Computed values

compound; symmetry; method; volume per atom [Å³/atom]
Fe13Co2; C2/m; DFT (r2SCAN); 12